Simulation summary

According to r²SCAN, the Mg–Ti complex (Mg_Si–Ti_Si) in 4H-silicon carbide (No. 186) (4H polytype, charge -2, C1 symmetry, local vibrational mode: the 5th highest of 5, mostly of atoms other than the defect's Mg, in a phonon gap) has a fractional contribution to the mode kinetic energy from a C neighbour 2.08 Å away from the Mg of the defect of 0.60, a kinetic energy distribution (KED) fraction for the Mg atom in the defect of 0.07, a kinetic energy distribution (KED) fraction for one titanium atom in the vicinity of the defect of 0.05 and a fractional contribution to the mode kinetic energy from a C neighbour 2.09 Å away from the Mg of the defect of 0.02.
According to optB88-vdW//rev-vdW-DF2, the reaction SiH3CH3* → CH3* + SiH3* on Si-terminated C54-TiSi2(111) precovered with 4.4 CH3CH(CH3)O per nm² (1.36 nm² cell) (remark: not checked against measurements; the surface itself rearranges; the layer rearranges into a lower form than its reference; an adsorbed state may be short-lived; the layer rearranges into a higher form than its reference, and a lower one may exist; the layer has a lower arrangement that the search missed; the search may have missed a lower arrangement of the layer) has a reaction energy at infinite separation of the adsorbed species of 1.01 eV.
According to PBEsol on HSE06 geometries, a Hf dopant on an Y site (Hf_Y) in bixbyite yttrium oxide (charge 0, spin 1/2, on the Y site with 6 O at a mean 2.28 Å, about C1 symmetry, nucleus: O with 4 Y at 2.21 to 2.29 Å, 4.47 Å from the atom with the most spin) (remark: the sign means little, as η is near 1) has a quadrupolar coupling constant χ of oxygen-17 of -0.89 MHz.
According to r2SCAN+rVV10 on r2SCAN geometries, the recoil ejection of OH from the surface of hydroxylated MgO(111), with 13.1 bridging OH per nm² (0.91 nm² cell, 0 K, initial velocity along the outward normal given to the whole OH unit, which is anchored by 3 O-Mg bonds and whose O sits 0.96 Å below the top atom) (remark: not checked against measurements) has an energy required to fully detach neutral OH without re-optimisation of either fragment of 6.08 eV.
At the r2SCAN + one-dimensional multiphonon theory with HSE06 coupling level, a C dopant on an O site (C_O) in sapphire (alumina) (overall spin moment 0 μB when the defect charge is +4, 1 μB when it is +3) (remark: it has rearranged away from the named sites; the same atoms are lower as another defect; an unsure charge correction; the repulsion is overstated; such values missed their lab check badly, and real capture can be far faster) shows a hole capture cross-section σp at 300 K via direct multiphonon emission, defect charge q = +3 before capture of 2.6e-24 cm².
According to r2SCAN ΔSCF on r2SCAN+rVV10 geometries, a C atom (in C3H9Si; bonded to 3 H and Si; one of 3 alike) of the adsorbed product of the step N-H* + SiMe3(NMe2) → N-SiMe3* + HNMe2 on (101̄0) face of beta-Si₃N₄ bearing 4.5 NH₂ and 4.5 NH species per square nanometre (coverage 0.76 × 10¹⁴ cm⁻²) (remark: not checked against measurements; the product may have lower forms) has a ΔBE_initial(C 1s) vs. C bonded to 3 H and Si in SiMe3(NMe2)(g) of 0.01 eV.
At the r2SCAN on HSE06 geometries level, the Cd–Mn complex (Cd_Ga–Mn_Ga) in GaN (gallium nitride) (charge +1, spin 1, about Cs symmetry, nucleus: Cd with 4 N at 2.15 to 2.28 Å, part of the defect, 3.24 Å from the atom with the most spin) shows a spin density integrated over the atom's Voronoi cell of 0.005 electrons.
At the r²SCAN level, an In atom (bonded to 6 O; 3.91 Å from the defect) at an O vacancy holding two H (charge +2; as one H on metal and a hydroxyl; the missing O was bonded to 2 In and 1 Ga; nearest metals Ga at 1.9 Å, In at 2.7 Å, Ga at 3.0 Å, Ga at 3.2 Å and In at 3.4 Å) in amorphous In-Ga oxide (In:Ga = 1:2) (remark: such values missed their lab check, which had only other elements; a learned potential made the glass) shows a ¹¹⁵In NMR quadrupolar coupling parameter C_Q of -190 MHz and an asymmetry parameter of the nuclear quadrupole interaction of 0.17.
According to r2SCAN+rVV10, the reaction O-Al(OH)(OiPr)* + H2O → O-Al(OH)2* + iPrOH (co-reactant's ligand exchange; following O-H* + AlMe2(OiPr) → O-AlMe(OiPr)* + CH4 and then O-AlMe(OiPr)* + H2O → O-Al(OH)(OiPr)* + CH4; the grafted Al is bonded to one O and one OH of the surface) on α-cristobalite SiO₂(101) at a hydroxyl coverage of 4.9 nm⁻² (one OH per silanol Si) (1.63 nm² supercell) (remark: not checked against measurements) has an E_ads before reaction (negative = bound) of -1.05 eV, a ΔE_rxn (separated reactants → separated products) of 0.17 eV, a reaction energy ΔE from non-interacting reactants to adsorbed products, desorption not included of -0.85 eV and a ΔE for desorption of the volatile product of 1.02 eV.
According to PBEsol on r2SCAN geometries, the recoil ejection of HCl from the surface of originally bare monoclinic HfO₂(1̄11) to which HCl has been added at 10.7 per nm² (outward-normal kick to the whole HCl, not covalently bound, Cl 2.95 Å below the topmost atom, 1.31 nm² surface cell at 0 K) (remark: not checked against measurements) has an energy required to fully detach neutral HCl without re-optimisation of either fragment of 0.37 eV.
At the RPBE level, a single Pb adatom on Al(100) (remark: the same calculation in r2SCAN+rVV10 missed its lab check on metal adatoms) shows an adsorption energy referenced to the isolated gas-phase atom (negative if bound) of -3.093 eV.
At the LAK on r2SCAN geometries level, an O atom (bonded to 1 In and 3 Ga; 2.95 Å from the defect) at an O vacancy (charge 0; the missing O was bonded to 2 In and 2 Ga; nearest metals Ga at 1.6 Å, In at 2.1 Å, Ga at 2.2 Å, In at 2.4 Å and Ga at 3.4 Å) in amorphous In-Ga oxide (In:Ga = 2:1) (remark: such values missed their lab check; a learned potential made the glass; the structure isn't a minimum in HSE06) shows a ¹⁷O C_Q of 4.36 MHz.
According to rev-vdW-DF2, the band of the antisymmetric C-H stretch of CH3 bonded to Ir (2 modes per cell) at the reacting site after the step GaMe3 → GaMe2* + Me* on bare Ir(111) (1.0 nm² cell) (remark: such values missed their lab check in r2SCAN+rVV10; the product may have lower forms) has an intensity-weighted band centre (harmonic) of 3010 cm^-1.
According to HSE, Mg substituting for Al near the a-Al₂O₃/a-InGa₃Zn₂O₈ interface (a-InGa₃Zn₂O₈ side, 0.0 Å from interface 1, site with 5 O nearest neighbors) (remark: one site in one model; the glass itself may hold the carrier; involves a charge at which the stack's own anions bond to each other; this method missed its lab check) has an ε(+1/-1) − E_VBM, a-InGa₃Zn₂O₈ of 0.94 eV, a separation between the amorphous InGa₃Zn₂O₈ conduction-band edge and the +1/-1 trap level, EC − Et of 1.92 eV, an ε(+1/-1) − E_VBM, a-Al₂O₃ of 0.68 eV and a separation between the amorphous Al₂O₃ conduction-band edge and the +1/-1 trap level, EC − Et of 4.76 eV.
According to HSE06 ΔSCF on r2SCAN geometries, an In atom (with a share of the trapped electrons; neighbours O at 2.14, 2.20, 2.24 and 2.36 Å; H at 2.03 Å; nearest metal In at 2.89 Å; 1.85 Å from the defect) at an O vacancy with one H 2.6 Å away (charge -1; as H on metal; the missing O was bonded to 2 In and 2 Zn; the metals nearest to the vacant site are In at 1.6 Å, In at 1.9 Å, Zn at 2.6 Å, Zn at 2.7 Å and Zn at 2.9 Å) in amorphous InGaZnO_x (In/Ga/Zn molar ratio 5/1/6) (remark: not checked against measurements; a learned potential made the glass; it may ionize in a larger cell; metals trap two of the electrons, and in HSE06 such forms are almost never as stable as charge +1; without the cell's charged background, about 0.2 eV higher per unit of positive charge) has an EB(In 3d) − ⟨EB(In 3d, defect-free film)⟩ of -0.36 eV.
At the r2SCAN+rVV10 level, the etch step (*Si)2(*SiCl)CCl + HCl(g) → (*Si)2CHCl + *SiCl2 (HCl breaking the C-Si dimer bond; C in place of the reacting Si atom) on Si(100)-(2×1):Cl with one Cl per dimer atom (1.18 nm² surface cell) shows a transition-state shift in the cell's outward dipole moment, referenced to the surface before the step of -0.02 e Å, a net charge on the reacting C atom at the transition state from Hirshfeld population analysis of -0.20 e, a net charge on the reacting Si atom at the transition state from Hirshfeld population analysis of 0.21 e, a net charge on the reacting Cl atom at the transition state from Hirshfeld population analysis of -0.08 e, a net charge on the reacting H atom at the transition state from Hirshfeld population analysis of 0.03 e and an outward dipole moment of the cell with the products adsorbed, relative to the unreacted surface of 0.02 e Å.
At the RPBE on r2SCAN geometries level, vacancy-mediated K diffusion in HfB₂ (hafnium diboride) (No. 191) (on the Hf sublattice, in a pair with one Hf vacancy) (remark: not checked against measurements; activation energies built on it missed their lab check) shows an in-plane migration barrier, (001) plane of 5.26 eV, an upper limit on the migration energy for diffusion in all three dimensions of 8.29 eV and an energy of the highest solute–vacancy exchange transition state above the lowest-energy solute–vacancy pair of 1.95 eV.
At the DD-PBE0 on HSE06 geometries level, the F–vacancy complex (F_O–Va_O) in hexagonal lanthanum oxide (No. 164) (charge -1, spin 1, on the O site with 6 La at a mean 2.73 Å and the O site with 4 La at a mean 2.39 Å, about Cs symmetry, nucleus: La with 6 O at 2.31 to 2.75 Å and 1 F at 2.93 Å, 3.71 Å from the atom with the most spin) (remark: hardly checked against measurements for such a metal; the orbital term is left out, and may be large; the isotropic part lacks core polarization) shows a ¹³⁹La isotropic hyperfine coupling constant of 93.4 MHz and a b(¹³⁹La) (A∥ = a_iso + 2b) of 10.4 MHz.
According to HSE06 on r2SCAN geometries, an O atom (bonded to 1 In, 1 Ga and 2 Zn; 3.24 Å from the defect) at interstitial H (charge -1; as H on metal; nearest metals In at 1.8 Å, In at 1.9 Å, Zn at 3.0 Å, In at 3.2 Å and Ga at 3.2 Å) in amorphous InGaZnO_x (In/Ga/Zn molar ratio 3/2/1) (remark: such values missed their lab check; a learned potential made the glass; usually not the lowest form at this charge; includes a lasting rearrangement of the glass) has a ¹⁷O C_Q of 2.35 MHz.
At the transition-state theory on RPBE with PBEsol's prefactor level, an individual Mg adatom at the Pd(111) B-step with triangular microfacets (remark: the same calculation in r2SCAN+rVV10 missed its lab check on barriers; the slab's magnetism may be an artefact; the prefactor is assumed, and may be tenfold off) shows a Γex per path for step descent at 25 °C of 2.2e+08 s⁻¹, a Γex per path for step descent at 100 °C of 1.5e+09 s⁻¹, a Γex per path for step descent at 250 °C of 1.3e+10 s⁻¹ and a Γex per path for step descent at 400 °C of 4.4e+10 s⁻¹.
According to HSE, interstitial O in the Si₂N₂O/Si(001) interface region (distance to interface 1 = 4.4 Å, in a-Si₂N₂O, CN(Si) = 2 at q = 0, CN(Si) = 3 at q = -2) (remark: one site in one model; one charge is only metastable; includes a wider rearrangement of the stack; this method missed its lab check; includes rebonding) has a ΔQ (0/-1) of 14.3 amu^½ Å.
According to PBEsol on rescaled r2SCAN geometries, the C-C pair (C off-centre on a vacant Ni site) in NiSi (Pnma) (MnP type structure, 96-site supercell, 1.56 Å apart, on lattice sites 2.65 Å apart, sharing no host neighbours, one C beside 3 Si, one C beside 3 Si and 1 Ni) (remark: not checked against measurements; may include binding to the vacancy beside C; the interaction reaches far, so further shells and periodic images may matter) has a pair binding energy (positive when binding is favorable) of 1.348 eV.
According to LAK ΔSCF on r2SCAN geometries, an O atom (bonded to 3 Al at 1.77 to 2.11 Å; 2.1 Å from the defect's centre; 3.4 Å into the amorphous Al2O3 from the electrode's outer plane) at an O vacancy (2.0 Å into the amorphous Al2O3 from the electrode's outer plane) in a stack of amorphous Al2O3 between TaN(001) electrodes with 4.8 more O per nm² (remark: atoms' shifts narrowly missed their lab check; one small model of the interface; the stack has a lower, rebuilt form; includes a wider rearrangement of the stack) has an O 1s binding energy shift with respect to the same atom without the defect of 0.51 eV.
According to rev-vdW-DF2, Ni(CH₂CHCH₂)₂ on Ni-terminated δ-Ni₂Si(100) (b < a < c setting) with 2.9 N(CH₃)₂ nm⁻² preadsorbed (surface cell area 1.05 nm²) (remark: the layer rearranges into a higher form than its reference, and a lower one may exist; an adsorbed state may be short-lived) has a Bader net charge Q_ads of -0.57 e, a work function change upon adsorption, ΔΦ of 0.06 eV and a highest harmonic wavenumber of the adsorbate of 3172 cm^-1.